Compound	Space group	System	Method	Result
tetragonal CaLa2CSn	No. 123	-	r²SCAN	DOS near E_F (about ±0.4 eV) 0.282 states/eV per atom
Nb3MoCo8	P3m1	neutral Nb vacancy (next to 12 Co, 1 Mo and 3 Nb), 36-atom cell	r²SCAN+rVV10	DOS near E_F (about ±0.4 eV) 1.059 states/eV per atom; electron spin polarization in an energy window around E_F -28.97 %; total spin moment per cell 43.11 μB; largest atomic spin magnetic moment 1.837 μB
hexagonal TiZnGa	No. 194	-	SCAN+rVV10	DOS near E_F (about ±0.4 eV) 0.395 states/eV per atom
Pd2CuSn	P4/mmm	Pb substituting for Sn, 25% Pb	r²SCAN	DOS near E_F (about ±0.4 eV) 0.385 states/eV per atom
triclinic In5AlAs6	No. 2	neutral antisite As on the Al sublattice (AsAl), 48-atom supercell	GGA-PBEsol	DOS near E_F (about ±0.4 eV) 0.480 states/eV per atom
tetragonal Ca2Ag	No. 140	neutral missing Ag atom (VAg), 24-atom supercell	GGA-PBEsol	DOS near E_F (about ±0.4 eV) 0.824 states/eV per atom
tetragonal Zr2TaRh	No. 123	neutral antisite Rh on the Zr sublattice (RhZr), 32-atom supercell	optPBE-vdW	DOS near E_F (about ±0.4 eV) 0.873 states/eV per atom
rhombohedral Y2Pd6PS7	No. 146	far configuration	optB88-vdW	DOS near E_F (about ±0.4 eV) 0.254 states/eV per atom